Computed values

The (Li_Ga–Fe_Ga) defect complex in monoclinic gallium oxide (charge 0, spin 5/2, on the Ga site with 4 O at a mean 1.84 Å and the Ga site with 6 O at a mean 2.00 Å, about C1 symmetry, nucleus: Ga with 6 O at 1.93 to 2.07 Å, 4.68 Å from the atom with the most spin) was studied in DD-PBE0 on HSE06 geometries (remark: the isotropic part lacks core polarization), where its isotropic ⁶⁹Ga hyperfine coupling a equals -13.1 MHz and its axial ⁶⁹Ga hyperfine coupling b (A∥ = a + 2b) equals -0.23 MHz.
Ga on As's site next to N on As's site in zinc-blende GaAs (F-43m) (charge +1, spin 1/2, about C1 symmetry, nucleus: Ga with 3 Ga at 2.46 to 2.56 Å, part of the defect and with the most spin) was studied in HSE06 (remark: the isotropic part lacks core polarization), where its isotropic ⁶⁹Ga hyperfine coupling a equals -108 MHz and its axial ⁶⁹Ga hyperfine coupling b (A∥ = a + 2b) equals 85.8 MHz.
Within HSE06, B on Ga's site next to Mg on Ga's site in wurtzite GaN (P63mc) (charge 0, spin 1/2, about C1 symmetry, nucleus: Ga with 4 N at 1.93 to 1.96 Å, 3.5 Å from the atom with the most spin) (remark: the isotropic part lacks core polarization) is found to have an isotropic ⁶⁹Ga hyperfine coupling a of -9.50 MHz and an axial ⁶⁹Ga hyperfine coupling b (A∥ = a + 2b) of 0.48 MHz.